First-principles data

[ωB97M-V//ωB97X-D3(BJ)] gas-phase dissociation SiH3(dmp) → SiH2(dmp) + H, dmp: 3-dimethylaminopropyl (remark: not checked against measurements): bond dissociation energy at 0 K = 3.88 eV
[rev-vdW-DF2] SiF overlayer on NiSi(010) (mixed Ni/Si termination, b < a < c), 1.16 nm² cell (remark: the surface itself rearranges; at best metastable in rev-vdW-DF2; a forced packing, past saturation): work function at an adsorbate density of 13.9 nm⁻² = 6.78 eV, average net Bader charge on each adsorbate at 13.9 nm^-2 = 0.13 e
[optB88-vdW//r2SCAN+rVV10] clean Mo(110) surface, reaction MoO2(acac)2 → C10H13MoO6* + H* (by C-H scission; MoO2(acac)2 = bis(acetylacetonato)dioxomolybdenum) at a full inhibitor layer of butanethiol (bound by BuSH → C4H9S* + ½ H2; 5.9 per nm²), less one molecule per cell,, 1.54 nm² cell (remark: not checked against measurements; an unconfirmed saddle): saddle-point energy relative to the isolated reactants = 0.63 eV, E_a from the adsorbed state = 1.62 eV, TS energy on the inhibited surface relative to that on the uninhibited surface, each at its best site = 6.36 eV
[transition-state theory on r2SCAN+rVV10] clean Ru(0001) surface, reaction AlMe3 → AlMe2* + Me* (AlMe3 = trimethylaluminium) at a full inhibitor layer of (dimethylamino)trimethylsilane (bound by SiMe3(NMe2) → SiC5H14N* + ½ H2; 1.9 per nm²), 1.57 nm² cell, gas at 10 Pa (remark: not checked against measurements; from a constrained structure, not a true saddle; other bonds change too; the inhibitors move aside, over an unknown barrier; the top may be a constrained point on the way into the layer; with estimated vibrations): Arrhenius activation energy E_a with the adsorbed state as initial state, T = 250 °C = 0.49 eV, base-10 logarithm of the Arrhenius A factor for reaction from the adsorbed precursor state in s⁻¹ at 250 °C = 13.5, log k (base 10, k in s⁻¹) for the surface reaction from the adsorbed state at 250 °C = 8.8, log10 of the reverse rate constant in s⁻¹ at 250 °C = -0.9, log10(r_fwd / s⁻¹) per site at 250 °C, reverse reaction neglected = 2.4
[LDA on r2SCAN geometries] zinc monoxide (ZnO) (space group P63mc), slip by 1/3[1-100] on the (0001) plane, in the glide set, with 10×10²⁰ free holes per cm³ (remark: not checked against measurements): unstable stacking fault energy γ_usf with relaxation only normal to the slip plane = 1034 mJ/m², γ-surface energy at the full slip vector, atoms relaxed only perpendicular to the slip plane = 51.0 mJ/m²
[GGA-PBEsol] vacancy-compensated Gd-doped Pca2₁ Hf0.5Zr0.5O2, Gd on 6.25% of cation sites and vacancies on 1.56% of O sites, (111) film at +1% biaxial strain, one quasi-random Hf15Zr15Gd2O63 cell (remark: not checked against measurements): direction-averaged clamped-strain static permittivity = 25.8, out-of-plane static relative permittivity of the film, strain-clamped = 24.8, ⟨ε_∞⟩ = 5.25, ε_a at fixed strain (static, long axis) = 22.0, strain-clamped static dielectric constant ε_bb = 27.6, static dielectric constant parallel to the polarization axis c at constant strain = 27.7
[r2SCAN+rVV10] a-SiO2 with 4.1 F/nm², ligand transfer F* + Hhfac → hfac* + HF, which hands hfac to a top Si atom (originally bonded to 3 O and 1 F), 1.45 nm² cell (remark: this method missed its lab check on barriers; a lower path may exist; one patch of a glass that a learned potential made): intrinsic activation energy (relative to the adsorbed reactant) = 1.52 eV, ΔE_TS (relative to the separated reactants) = 0.83 eV, E_a,rev (from the adsorbed products) = 0.40 eV, effective barrier including desorption, defined as the largest rise from any state to a later state = 1.52 eV
[DD-PBE0 on HSE06 geometries] monoclinic HfO2 (space group P21/c), interstitial H next to interstitial H, charge -1, spin 1/2, about Ci symmetry, nucleus: Hf with 2 H at 2.05 to 2.49 Å and 7 O at 2.07 to 2.28 Å, 2.05 Å from the atom with the most spin, mean of 2 alike (remark: hardly checked against measurements for such a metal; this charge is never the stable one; the orbital term is left out, and may be large; the isotropic part lacks core polarization): Hf-177 isotropic HFCC = 64.8 MHz, ¹⁷⁷Hf dipolar HFC A_dip (A∥ = A_iso + 2A_dip) = 8.98 MHz
[HSE06-D3(BJ)//r2SCAN+rVV10] ZrO2(-111) (monoclinic, fluorinated surface, 18.0 F/nm²), reaction Zr* + F* + HI(g) → ZrI* + HF(g) at a top Zr atom (originally bonded to already come out onto the surface, 6.4 Å from its site, and has 6 F), in a rebuilt form of the surface, 1.33 nm² cell (remark: not checked against measurements; the surface has many rebuilt forms, and lower ones may exist; the surface is metastable, as it has a lower form): energy change on ligand uptake = 0.17 eV
[HSE06 + Boltzmann transport with a constant mean free path] Pd3Pb (space group Pm-3m), r2SCAN structure (remark: not checked against measurements): transverse orbital magnetoresistance ratio averaged over three axes for field times mean free path of 100 T nm = 2.6 %, transverse orbital magnetoresistance ratio averaged over three axes for field times mean free path of 1000 T nm = 110 %, three-axis-averaged longitudinal orbital magnetoresistance at Bλ = 100 T·nm = 1.2 %, three-axis-averaged longitudinal orbital magnetoresistance at Bλ = 1000 T·nm = 14 %
[r²SCAN] InGaZnO4 (amorphous, low density, 5.24 g/cm³), 10 non-hydroxyl O atoms (those within 4 Å of the defect) at interstitial H (charge -1; as a hydroxyl; nearest metals Zn at 2.4 Å, Zn at 2.4 Å, Ga at 2.7 Å, In at 3.0 Å and Zn at 3.4 Å) (remark: not checked against measurements; a learned potential made the glass; metals trap two of the electrons, and in HSE06 such forms are almost never as stable as charge +1; includes a lasting rearrangement of the glass; without the cell's charged background, about 0.2 eV higher per unit of positive charge): average initial-state O 1s core-level binding energy shift relative to the same atoms in the defect-free structure = -0.24 eV
[ωB97M-V//ωB97X-D3(BJ)] gaseous AlH, name: aluminium monohydride (remark: not checked against measurements): vertical EA = 0.03 eV